1. m-hafnia, pair made of Nb incorporated on the Hf sublattice and a F interstitial defect, charge +1, spin 1/2, about C1 symmetry, nucleus: Hf with 7 O at 2.06 to 2.27 Å and 1 F at 2.23 Å, 2.2 Å from the atom with the most spin: r2SCAN on HSE06 geometries (remark: the isotropic part lacks core polarization) isotropic ¹⁷⁷Hf hyperfine coupling a -8.53 MHz, axial ¹⁷⁷Hf hyperfine coupling b (A∥ = a + 2b) 1.03 MHz
2. ordered Hf0.5Zr0.5O2 (space group Pc), Rh incorporated on the Hf sublattice, polar orthorhombic phase, Hf and Zr in alternate (001) planes, charge 0, spin 1/2, about C1 symmetry, nucleus: Hf with 7 O at 2.02 to 2.35 Å, 3.44 Å from the atom with the most spin: PBEsol on HSE06 geometries (remark: hardly checked against measurements for such a metal; the isotropic part lacks core polarization) isotropic ¹⁷⁷Hf hyperfine coupling a 3.00 MHz, axial ¹⁷⁷Hf hyperfine coupling b (A∥ = a + 2b) 0.62 MHz